| Formula | Space group | Case | Functional | Remark | Result |
|---|---|---|---|---|---|
| AgFeP | P4/nmm | at 1.5 GPa | MACE-MPA-0 (machine-learned potential) | - | average volume per atom 13.9 Å³/atom |
| GeF4 | C2/c | - | HSE06+D3(BJ) | - | electron effective mass 0.72 m_0 |
| 2H-AlCuO$_2$ | - | - | WC | - | computed energy band gap 1.92 eV |
| CaPb2Te3 | I4/mmm | - | SevenNet-l3i5 (machine-learned potential) | - | lowest ω$_{opt}$(Γ) (< 0 if imaginary) 26.01 cm-1 |
| Cd$_6$S$_5$Te | R3 | +1% [1$\bar{1}$00] uniaxial strain | r²SCAN | - | computed energy band gap 1.35 eV |
| VSn2Se6 | C2/m | +3% uniaxial strain along [010] | r²SCAN+D3(BJ) | - | longest V–X distance (X = first-shell neighbor) 2.585 angstrom; average lateral strain -1.033 % |
| Re$_2$V$_2$STe$_7$ | P3m1 | - | LDA | - | net magnetic moment μ 0.09 μB/atom |
| Mg$_5$SrTe$_6$ | C2/m | - | r²SCAN | - | D$_{calc}$ 4.785 g cm⁻³; avg. NN distance r$_{NN}$ 2.934 angstrom; lattice parameter a 7.454 angstrom; unit-cell edge length b 12.93 angstrom; length of lattice vector c 7.444 angstrom; conventional unit-cell parameter β 109.5 ° |
| Zr$_3$PbBa$_2$O$_9$ | C2 | +3.6% biaxial strain in (100), no Poisson relaxation | GGA-PBEsol | - | electron effective mass 0.75 m_0 |
| AlBSb$_2$ | R3m | - | LDA | - | average volume per atom 22.8 Å³/atom |
| Al$_3$Ni$_2$Co | P4/mmm | fixed CoNi$_2$Ga$_3$ cell | OFR2 | - | computed energy band gap 0.00 eV |
| Cd$_3$BeMg$_2$Te$_6$ | P3m1 | (0001) in-plane biaxial strain of -1.5% | mBJ | - | reciprocal of the direction-averaged inverse hole effective mass 0.429 m_0 |
| NiFe$_3$ | Immm | under 8 GPa | PBEsol+SOC | - | density of electronic states g(E) within roughly 0.2 eV on either side of the Fermi level 1.195 states/eV per atom; maximum atom-resolved spin moment 2.456 μB; maximum absolute site-resolved orbital moment m$_{orb}$ 0.053 μB |
| ThSi2-type YSi2 | I41/amd | +1.2% biaxial strain in the (001) plane | r²SCAN | - | ε$_⊥$ (normal to the (001) plane) -1.809 % |
| AlGaBP$_3$ | Cm | - | SevenNet-0 (machine-learned potential) | - | E$_{form}$ -0.35 eV/atom |
| Ru$_7$Ni | Fm$\bar{3}$m | - | MS0 | - | density of electronic states g(E) within roughly 0.2 eV on either side of the Fermi level 0.769 states/eV per atom |
| PoBiBr | P3m1 | +1% [11$\bar{2}$0] uniaxial strain | rev-vdW-DF2 | - | median energy of optical transitions 2.796 eV |
| Al$_4$Co$_5$Ti | P4/mmm | - | TM | - | net magnetic moment μ 0.10 μB/atom |
| CsKPdSe2 | Imm2 | - | GGA-PBEsol | - | E$_{form}$ -0.89 eV/atom |
| TiHf$_3$O$_8$ | Pmmm | under 4.5 GPa | r²SCAN | - | computed direct gap E$_g$,dir 2.118 eV |
| MoFeIrGe | R3m | - | PET-OMat-S (machine-learned potential) | - | E$_{form}$ -0.05 eV/atom |
| CdPb3SSe3 | Amm2 | Amm2 order | LDA (VWN) | - | computed energy band gap 0.20 eV |
| TaHf$_4$Se$_8$Te$_2$ | P3m1 | - | r²SCAN+rVV10 | - | density of electronic states g(E) within roughly 0.4 eV on either side of the Fermi level 0.266 states/eV per atom |
| Ti$_3$ZrN$_2$ | Imma | - | r²SCAN | - | density of electronic states g(E) within roughly 0.4 eV on either side of the Fermi level 0.486 states/eV per atom |
| ZrMgO$_3$ | Amm2 | - | HSE | - | computed direct gap E$_g$,dir 4.028 eV; median energy of optical transitions 10.04 eV |
| AlCu$_2$Ni$_3$ | C2/m | - | PET-OMat-S (machine-learned potential) | - | lowest ω$_{opt}$(Γ) (< 0 if imaginary) 127.8 cm-1 |
| CoHfGe | Pnma | - | r²SCAN | - | average volume per atom 14.9 Å³/atom |
| Sb2GeTe4 | I-4m2 | - | GGA-PBEsol | - | average volume per atom 30.5 Å³/atom |
| PtFr$_2$F$_6$ | Fm$\bar{3}$m | - | mBJ | doubtful | electron effective mass 8.89 m_0 |
| SiGe | P4$_3$22 | - | rMS-RPBEl | - | E$_{form}$ 0.02 eV/atom |
| brookite (TiO$_2$) | - | - | TPSS | - | median energy of optical transitions 5.091 eV |
| CrSO$_6$ | P4/mmm | - | CHGNet 0.3.0 (machine-learned potential) | - | average volume per atom 11.3 Å³/atom |